crystal, system, method, remark, result
pristine (-111) facet of m-ZrO2, "Cl atom (bonded to O of the surface) of reacted Cl2 (split into Cl (on O) and Cl (on Zr)), areal coverage of 0.75 per square nanometer", PBEsol ΔSCF on r2SCAN+rVV10 geometries, "its lab check passed, but had no case like this; other products may be lower; less sure, as electrons probably drifted into a level that the hole pulls down", Cl 2p3/2 XPS binding energy referred to the vacuum level of the surface before adsorption and calibrated to a single measured peak 205.62 eV
"Si(100)-(2×1), with one H on each dimer atom", "Cl atom (in Cl5Si2; bonded to Si; one of 5 alike) of the adsorbed product of the step Si-H* + Si2Cl6 → Si-Si(SiCl3)Cl2* + HCl (SiCl3 = trichlorosilyl), coverage 0.85 per nm²", r2SCAN ΔSCF on r2SCAN+rVV10 geometries, "its lab check passed, but had no case like this; the product may have lower forms", Cl 2p3/2 XPS binding energy referred to the vacuum level of the surface before adsorption and calibrated to a single measured peak 204.91 eV
α-cristobalite SiO2(101) with 4.9 single silanols per nm², "Cl atom (in C4H9Cl2HfO; bonded to Hf; one of 2 alike) of the adsorbed product of the step O-HfCl3* + tBuOH → O-HfCl2(OtBu)* + HCl (earlier: HfCl4 binds at O-H and loses Cl as HCl), coverage 0.61 per nm²", PBEsol ΔSCF on r2SCAN+rVV10 geometries, "its lab check passed, but had no case like this; the product may have lower forms", Cl 2p3/2 XPS binding energy referred to the vacuum level of the surface before adsorption and calibrated to a single measured peak 204.39 eV
"bare CoSi2(111), ending in a Si-Co-Si trilayer", "Cl atom (bonded to Si and Co of the surface) of reacted SiMeCl3 (split into CH3Cl2Si (on Co and Si) and Cl (on Co and Si)), coverage 0.91 per nm²", r2SCAN ΔSCF on r2SCAN+rVV10 geometries, "its lab check passed, but had no case like this; other products may be lower", chlorine 2p3/2 electron binding energy below the Fermi level after calibration against a single experimental peak 198.85 eV
clean Mo(110), "Cl atom (bonded to 3 Mo of the surface; one of 3 alike) of reacted SiCl4 (split into ClSi (on Mo) and 3 × Cl (on Mo)), areal coverage of 0.89 per square nanometer", r2SCAN ΔSCF on r2SCAN+rVV10 geometries, "its lab check passed, but had no case like this; other products may be lower", chlorine 2p3/2 electron binding energy below the Fermi level after calibration against a single experimental peak 199.27 eV
bare Cu(111), "Cl atom (bonded to 3 Cu of the surface) of adsorbed atomic Cl, coverage 1.14 per nm²", PBEsol ΔSCF on r2SCAN+rVV10 geometries, -, chlorine 2p3/2 electron binding energy below the Fermi level after calibration against a single experimental peak 198.41 eV
OH-terminated amorphous InGaZnO4 (6.9 OH nm⁻²), "Cl atom (in a molecule with no bond to the surface; accepting 2 H bonds from O) of intact adsorbed SiMe3Cl, areal coverage of 0.86 per square nanometer", PBEsol ΔSCF on r2SCAN+rVV10 geometries, "its lab check passed, but had no case like this; one small patch, and a learned potential made the glass; the surface is metastable, as it has a lower form; partly dissociated, with a bond stretched by over 18%; at best metastable, as a reacted form is lower", Cl 2p3/2 XPS binding energy referred to the vacuum level of the surface before adsorption and calibrated to a single measured peak 202.46 eV
gaseous sulfuryl chloride (SO2Cl2), "Cl atom (bonded to S; one of 2 alike), molecule in vacuo", RPBE ΔSCF on r2SCAN+rVV10 geometries, -, "E_B(Cl 2p3/2) (E_vac = 0, calibrated to one experimental line) 207.17 eV; Cl 2p3/2 binding energy shift relative to Cl bonded to H in gas-phase HCl -0.22 eV"